DFT results

formula  system  method  remark  E_ads of the molecule (negative = bound) [eV]
a-SiO2 with a surface OH coverage of 4.1 per nm²  MoO2Cl2 adsorbed on a full inhibitor layer of benzotriazole (bound by benzotriazole + OH* → C6H4N3* + H2O; 2.1 per nm²), less one molecule per cell,, 1.45 nm² periodic slab model  optB88-vdW//r2SCAN+rVV10  not checked against measurements; a better pose may have been missed; one patch of a glass that a learned potential made; the reference layer relaxed to a lower form; the slab has a lower form  -0.79
amorphous Si3N4 with 4.3 NH2 and 4.3 NH per nm², carrying the product of N-H* + Ru(EtCp)(dmpd) → N-Ru(EtCp)* + Hdmpd  H2 adsorbed, 1.16 nm² cell  HSE06-D3(BJ)//r2SCAN+rVV10  not checked against measurements; includes a rearrangement of the surface; one patch of a glass that a learned potential made; the precursor's own reaction is doubtful; the reference surface relaxed to a lower form; the slab has a lower form  -0.29
bare Ru(0001)  HfCl4 adsorbed on a full inhibitor layer of 1,2,4-triazole (bound by triazole → C2H3N3*; 3.8 per nm²), less one molecule per cell,, 1.57 nm² cell  optB88-vdW//r2SCAN+rVV10  not checked against measurements  -2.33
bare W(110) surface  bis(cyclopentadienyl)dimethylhafnium adsorbed on a full inhibitor layer of butylphosphonic acid (bound by BuPO3H2 → PC4H10O3* + ½ H2; 5.4 per nm²), 1.48 nm² periodic slab model  r2SCAN+rVV10  not checked against measurements  -0.61